- tetragonal barium lanthanum zinc oxide BaLa₂ZnO₅ in I4/mcm: r2SCAN ε_misfit on Si(001) (best match with symmetry retained) 11.5 %, area of the smallest cell lattice-matched to silicon (001) to within 2% 148 Å², misfit strain ε on Si(001) (optimal simple match with symmetry preserved) 11.5 %, epitaxial strain on Si(001) (best simple match) 11.5 %